{"formula": "Ag4Cu3", "sg": "I4mm", "case": "(100) surface, 5.6 Å film", "xc": "HISS", "remark": "doubtful: it includes the strain energy of another functional's geometry", "surface energy [J/m2]": 1.02}
{"formula": "CrCdO6I(11-20)", "sg": "#149", "case": "film 5.1 angstroms in thickness", "xc": "PET-OMat-S (machine-learned potential)", "remark": "not the ground state", "surface energy [J/m2]": 0.68}
{"formula": "Ag8Cu(0001)", "sg": "#148", "case": "film 6.9 angstroms in thickness", "xc": "r2SCAN+SOC", "remark": "doubtful: it includes the strain energy of another functional's geometry", "surface energy [J/m2]": 0.91}
{"formula": "Sc2ZnAl3(10-10)", "sg": "#194", "case": "film 13.8 angstroms in thickness", "xc": "r2SCAN+rVV10", "surface energy [J/m2]": 1.59}
{"formula": "ordered LaTe0.75S0.25(11-20)", "sg": "#166", "case": "film 4.4 angstroms in thickness", "xc": "PET-OMat-S (machine-learned potential)", "surface energy [J/m2]": 0.69}
{"formula": "LaCoGeN(100)", "sg": "#129", "case": "film 3.8 angstroms in thickness", "xc": "MACE-MPA-0 (machine-learned potential)", "surface energy [J/m2]": 1.13}
{"formula": "HfCu4Zn4", "sg": "I4/mmm", "case": "(110) surface, 11.9 Å film", "xc": "PET-MAD-S 1.6 (machine-learned potential)", "surface energy [J/m2]": 1.29}
{"formula": "Pb4GeTe5", "sg": "R-3m", "case": "(11-20) surface, 4.5 Å film", "xc": "PET-OMAD-S (machine-learned potential)", "surface energy [J/m2]": 0.24}
{"formula": "Pb2O3", "sg": "P21/c", "case": "(001) surface, 7.2 Å film", "xc": "HSE06", "surface energy [J/m2]": 0.63}
{"formula": "CdIn4As4Se(11-20)", "sg": "#160", "case": "film 6.5 angstroms in thickness", "xc": "r2SCAN", "surface energy [J/m2]": 0.57}
{"formula": "HfZr2SiC4(11-20)", "sg": "#156", "case": "film 6.9 angstroms in thickness", "xc": "vdW-DF2", "remark": "doubtful: it includes the strain energy of another functional's geometry", "surface energy [J/m2]": 1.35}
{"formula": "Mo2RuTe4(001)", "sg": "#2", "case": "film 14.1 angstroms in thickness", "xc": "LAK", "remark": "doubtful: it includes the strain energy of another functional's geometry", "surface energy [J/m2]": 0.20}